Calculated properties

At the DD-PBE0 level, N on O's site in amorphous InGaZnO4 (at an O site originally bonded to Ga at 1.83 Å, In at 2.11 Å, In at 2.18 Å, In at 2.27 Å) (remark: a learned potential made the glass; not checked against measurements, and a related check on crystals missed; one site in one model) shows an incorporation energy of ½N2 into the O vacancy (initial charge 0, final charge -1, Fermi energy at the CBM, negative if exothermic) of -0.32 eV and an incorporation energy of ½N2 into the O vacancy (initial charge +2, final charge -1, Fermi energy at the CBM, negative if exothermic) of -1.72 eV.
At the r²SCAN+rVV10 level, Ge-site W (WGe) in cristobalite-like germanium diselenide in I-42d, tetragonal (remark: this charge state isn't settled) shows a Bader charge on W for defect charge state q = -2 of 1.30 e.
According to transition-state theory on HSE06-D3(BJ)//r²SCAN+rVV10, pivalic acid adsorbed on amorphous SiO2 with 4.1 OH per nm² (1.45 nm² cell) (remark: not checked against measurements; one patch of a glass that a learned potential made; the slab has a lower form) has an Arrhenius Ea for molecular desorption at 250 °C of 1.26 eV, a log10 k_des (k_des in s⁻¹) for desorption of the intact molecule at 150 °C of 3.6, a log10 k_des (k_des in s⁻¹) for desorption of the intact molecule at 250 °C of 6.5, a log10 k_des (k_des in s⁻¹) for desorption of the intact molecule at 350 °C of 8.5 and a log10 k_des (k_des in s⁻¹) for desorption of the intact molecule at 450 °C of 9.8.
At the RPBE level, a 6-atom Ir cluster on bare TiN(100) (lowest form found, unreacted with the surface) (remark: the same calculation in r2SCAN+rVV10 missed its lab check; a larger cell may hold a lower, longer shape) shows a binding energy per atom relative to isolated adatoms (positive = bound) of 1.12 eV, a binding energy of one atom to the rest of the adsorbed cluster, relative to an isolated adatom (positive if bound) of 1.51 eV, an excess energy per atom relative to the bulk metal of 1.51 eV, an average binding energy per atom of the supported cluster, free-atom reference (positive = bound) of 5.02 eV, an E_4 + E_2 − EN (adsorbed clusters, N the total number of atoms) of 1.83 eV and an E_3 + E_3 − EN (adsorbed clusters, N the total number of atoms) of 1.62 eV.